Simulation summary

Crystal  Case  Functional  Remark  Core-level O 1s binding-energy shift (relative to its element's mean in the defect-free film) [eV]
amorphous InGaZnO4 of low density (5.24 g/cm³)  O atom (neighbours Zn at 1.95 Å (which has 4 O), Zn at 1.98 Å (4 O), In at 2.09 Å (5 O), In at 2.24 Å (6 O)), defect-free, quenched sample 6  HSE06 ΔSCF on r2SCAN geometries  not checked against measurements; a learned potential made the glass  -0.24